First-principles data

## Sr2Cu2CoO2S2 (I4/mmm, no. 139)
HSE06 results
remark: doubtful
calculated band gap: 0.60 eV

## (100) AcOBr surface (P4/nmm, no. 129), 4.3 Å film
HSE06 results
calculated band gap: 5.27 eV

## (11-20) Ba2Pd6GeAs surface (R-3m, no. 166), 6.7 Å film
HSE06 results
calculated band gap: 0.00 eV

## TiGeO4, (100)-cut slab, about 9 Å thick (on the ordered crystal's own axes), with Hf for the outermost Ti
HSE06 results
calculated band gap: 4.10 eV